Computed values

rev-vdW-DF2 on r2SCAN+rVV10 geometries gives one H2 molecule in amorphous-phase GeSe (at one cell's bottleneck, in a ring of 9 Ge and 4 Se atoms, centred 1.89 Å from the nearest atom of the undisturbed glass, closest contact H to Ge 2.56 Å) (remark: not checked against measurements; a learned potential made the glass; a lower path may be missing) an activation energy for permeation, from the gas phase to the top of the easiest path through the glass of 0.87 eV and an energy barrier for diffusion along the easiest path through the glass (highest point minus lowest-energy site) of 0.83 eV.
r²SCAN gives Zn diffusing by the vacancy mechanism in NiSi2 (nickel disilicide) (space group Fm-3m, #225) (on Si's site, paired with a vacancy of Si, rich limits set by the pure elements or spontaneous vacancies, ignoring other compounds) (remark: this method missed its lab check; an upper bound; diffusion in real samples may be far faster) an activation energy of diffusion with equilibrium vacancies, Ni-rich of 1.56 eV and an activation energy of diffusion with equilibrium vacancies, Si-rich of 1.73 eV.